Formula	Space group	Method	Remark	Result	experiment
KZn2O(BO3)	#146	r²SCAN	-	density 3.57 g/cm³; cohesive energy 4.64 eV/atom	-
CaMg2GaN3	#44	r²SCAN	without LO-TO splitting	highest zone-center phonon frequency 686 cm-1	-
Ba2Ge3AsF2	#99	GGA-PBEsol	-	formation energy -1.68 eV/atom	-
P4O10 (phosphorus pentoxide)	#161	r²SCAN	-	density 1.95 g/cm³; cohesive energy 5.07 eV/atom	density 2.3 g/cm³ (H-form), cohesive energy 4.9512 eV per atom (hexagonal, 0 K)